| Formula | Space group | Method | Remark | Heat of formation [eV atom⁻¹] |
|---|---|---|---|---|
| La2PdNiCu | P21/m | DFT (PBEsol) | - | -0.4 |
| La2Rh2Ga | Cmce | DFT (r2SCAN) | - | -0.9 |
| Cd3Hg3SeTe5 | P3m1 | PET-OMat-S+D3(BJ) (machine-learned potential) | - | -0.2 |
| Zr3TiMo2N6 | C2/m | hybrid DFT (HSE06) | doubtful: it includes the strain energy of another functional's geometry | -1.1 |
| Zn2GeSi2O8 | C2/m | SevenNet-l3i5 (machine-learned potential) | - | -2.0 |
| Pb6STe2Se3 | C2/m | DFT (PBEsol) | - | -0.5 |
| Hf2TaSe6 | C2/m | r2SCAN+SOC | doubtful: it includes the strain energy of another functional's geometry | -1.3 |
| Mg5In2Sn2 | C2/m | hybrid DFT (HSE06) | doubtful: it includes the strain energy of another functional's geometry | -0.1 |
| Sn3Si2 | R3m | DFT (PBEsol) | - | 0.1 |
| vacancy-ordered double perovskite cesium hexabromotellurate | - | DFT-LDA | doubtful: it includes the strain energy of another functional's geometry | -1.4 |
| Mg2Zn8Se2Te3S5 | Pm | DFT-LDA | doubtful: it includes the strain energy of another functional's geometry | -0.8 |
| K3Au3As2 | R-3m | LAK | - | -0.6 |